Calculated properties

| crystal | space group | method | remark | hole mass (harmonic mean over directions) [m_e] | elastic constant C11 [GPa] | elastic constant C12 [GPa] | elastic constant C13 [GPa] | elastic constant C33 [GPa] |
|---|---|---|---|---|---|---|---|---|
| Pb₂SnSiP₄ | I4̄ | DFT (LDA) | doubtful: it relaxed to a cell whose proportions differ from the given one's by over 8% | 0.560 | 121.5 | 65.14 | 41.10 | 42.93 |